According to RPBE//rev-vdW-DF2, the reaction IrF6(g) + 3 chd(g) → Ir(s) + 3 C6H6(g) + 6 HF(g) (chd: 1,3-cyclohexadiene) (remark: this method missed its lab check, putting depositions too far uphill) has a reaction energy (electronic) of -6.75 eV, a ΔG_rxn (200 °C, each gas at 1 bar) of -10.16 eV, a ΔG_rxn (300 °C, each gas at 1 bar) of -10.83 eV and a ΔG_rxn (400 °C, each gas at 1 bar) of -11.50 eV.
At the r2SCAN+rVV10//rev-vdW-DF2 level, the reaction Ru(EtCp)(dmpd)(g) + 14 O2(g) → Ru(s) + 14 CO2(g) + 10 H2(g) (dmpd: 2,4-dimethylpentadienyl) (remark: this method missed its lab check, putting depositions too far uphill) shows a reaction energy (electronic) of -52.80 eV, a ΔG_rxn (200 °C, each gas at 1 bar) of -59.13 eV, a ΔG_rxn (300 °C, each gas at 1 bar) of -60.15 eV and a ΔG_rxn (400 °C, each gas at 1 bar) of -61.20 eV.
According to RPBE//rev-vdW-DF2, the reaction Rh(CH2CHCH2)(CO)2(g) + 1/4 N2H4(g) → Rh(s) + CH3CHCH2(g) + 2 CO(g) + 1/4 N2(g) (remark: this method missed its lab check, putting depositions too far uphill) has a reaction energy (electronic) of 0.66 eV, a ΔG_rxn (200 °C, each gas at 1 bar) of -0.83 eV, a ΔG_rxn (300 °C, each gas at 1 bar) of -1.11 eV and a ΔG_rxn (400 °C, each gas at 1 bar) of -1.39 eV.
At the rev-vdW-DF2 level, the reaction MoH2Cp2(g) + 10 O2(g) → Mo(s) + 10 CO2(g) + 6 H2(g) (remark: this method missed its lab check, putting depositions too far uphill) shows a reaction energy (electronic) of -40.46 eV, a ΔG_rxn (200 °C, each gas at 1 bar) of -43.71 eV, a ΔG_rxn (300 °C, each gas at 1 bar) of -44.26 eV and a ΔG_rxn (400 °C, each gas at 1 bar) of -44.83 eV.
At the rev-vdW-DF2 level, the reaction 3 Al(CH3CH(CH2)CH3)3(g) + TaCp(CO)4(g) → Al3Ta(s) + CpH(g) + 4 CH3CH(CH3)CH3(g) + 5 CH3C(CH2)CH3(g) + 4 CO(g) (remark: this method missed its lab check, putting depositions too far uphill) shows a reaction energy (electronic) of 3.40 eV, a ΔG_rxn (200 °C, each gas at 1 bar) of -4.17 eV, a ΔG_rxn (300 °C, each gas at 1 bar) of -5.63 eV and a ΔG_rxn (400 °C, each gas at 1 bar) of -7.07 eV.
According to RPBE//rev-vdW-DF2, the reaction Ni(iPr-dad)2(g) + 4 SiH3Cl(g) → NiSi2(s) + 4 CH3C(CH2)NH2(g) + 2 SiCl2(g) + 2 C2H4(g) + 4 H2(g) (iPr-dad: 1,4-diisopropyl-1,4-diazabutadiene) (remark: this method missed its lab check, putting depositions too far uphill) has a reaction energy (electronic) of 1.54 eV, a ΔG_rxn (200 °C, each gas at 1 bar) of -3.97 eV, a ΔG_rxn (300 °C, each gas at 1 bar) of -5.07 eV and a ΔG_rxn (400 °C, each gas at 1 bar) of -6.17 eV.
At the r2SCAN+rVV10//rev-vdW-DF2 level, the reaction MoF6(g) + 7/2 SiH3Cl(g) → MoSi2(s) + 3/2 SiF4(g) + 7/2 H2(g) + 7/2 HCl(g) (remark: this method missed its lab check, putting depositions too far uphill) shows a reaction energy (electronic) of -5.84 eV, a ΔG_rxn (200 °C, each gas at 1 bar) of -7.94 eV, a ΔG_rxn (300 °C, each gas at 1 bar) of -8.34 eV and a ΔG_rxn (400 °C, each gas at 1 bar) of -8.76 eV.